DFT results

a-InGaZnO (In:Ga:Zn = 1:1:4), Zn atom (bonded to 3 O and 1 H; to 4 O without the defect; 1.57 Å from the defect) at an O vacancy holding one H (charge -1; as H on metal; the missing O was bonded to 1 In and 2 Zn; nearest metals Zn at 1.6 Å, Zn at 1.8 Å, In at 1.8 Å, Zn at 2.8 Å and In at 2.9 Å) | r2SCAN (remark: not checked against measurements; a learned potential made the glass; metals trap two of the electrons, and in HSE06 such forms are almost never as stable as charge +1; without the cell's charged background, about 0.2 eV higher per unit of positive charge; with the core hole its sign may differ) | initial-state Zn 1s binding-energy shift (relative to its element's mean in the defect-free film): 1.01 eV | initial-state Zn 1s binding-energy shift (relative to the same atom without the defect): 1.12 eV